Calculated properties

MgAuO$_2$ in Cmmm, No. 65, 600 K by DFT-r2SCAN → heat-carrier mean free path (median) 15 nm, thermal-conductivity-weighted median phonon group velocity 3.0 km s⁻¹, τ$_{median}$ of heat-conducting phonons 5.9 ps
NaBa$_3$PaO$_6$ in R$\bar{3}$c, No. 167, 300 K by DFT-r2SCAN → heat-carrier mean free path (median) 25 nm, thermal-conductivity-weighted median phonon group velocity 2.2 km s⁻¹, τ$_{median}$ of heat-conducting phonons 9.9 ps